Q: What does r2SCAN on HSE06 geometries give for magnesium substituting for zirconium (Mg_{Zr}) in m-ZrO2 (charge -1, spin 1/2, about C1 symmetry, nucleus: Zr with 7 O at 2.05 to 2.25 Å, 2.25 Å from the atom with the most spin) (remark: this charge is never the stable one; the isotropic part lacks core polarization; in a test radical the isotropic part was over 25% off the all-electron value)?
A: The axial hyperfine parameter b of ⁹¹Zr (defined by A∥ = a + 2b) is 0.54 MHz.